[DFT-LDA] Hf3ZrS5Se3 [Cm, monoclinic], neutral zirconium-on-hafnium antisite (next to 5 S and 1 Se), 24 atoms per supercell: calculated largest gap near EF = 0.282 eV, calculated electronic gap between occupied and empty levels = 0.282 eV
[DFT-LDA] theta-Al2O3(100) surface, 5.8 Å slab: electron affinity χ = 2.75 eV; vs lab value: Al2O3 (phase not stated): electron affinity = 1 eV
[r²SCAN+rVV10] GeSb2Se4 [R3m, rhombohedral], ultrathin sheet, 1-layer slab (remark: doubtful): electron affinity χ = 5.55 eV
[DFT (PBEsol)] MgZnSSe [Cm, monoclinic]: calculated band-gap energy = 1.72 eV
[r2SCAN meta-GGA] GeTiO4 [Pmmm, orthorhombic]: polycrystalline shear modulus in the Voigt-Reuss-Hill approximation = 130.1 GPa, Hill-averaged Young's modulus = 330.3 GPa
[rSCAN] Ge(110) surface, 8.0 Å film with H-terminated surfaces (remark: doubtful: it includes the strain energy of another functional's geometry): surface formation energy with respect to the bulk and H2 molecules = 0.336 J/m2
[EAM (force field)] PtPdNi2(110) surface [Pmmm, orthorhombic], 6.5 Å slab: surface formation energy = 1.96 J/m2
[PBEsol+D3] GaAlN2 [P3m1, trigonal]: V/N = 10.9 Å3/atom
[MACE-MPA-0 (machine-learned potential)] NaLaHf2O6 [Imm2]: ΔEf = -3.44 eV atom⁻¹
[DFT-LDA] Li2N2S3O3 [C2, monoclinic] (remark: doubtful: the gap is so narrow that the bands may be inverted): harmonic mean of the directional hole effective masses = 1.551 m₀
[DFT (PBEsol)] YNbPd, (110)-oriented slab, ≈9 Å thick, Pd → Au substitution at the outermost Pd sites: work function Φ = 3.44 eV
[DFT (PBEsol)] Na3Li3Cl4I2 [P2/m]: bulk elastic modulus = 26 GPa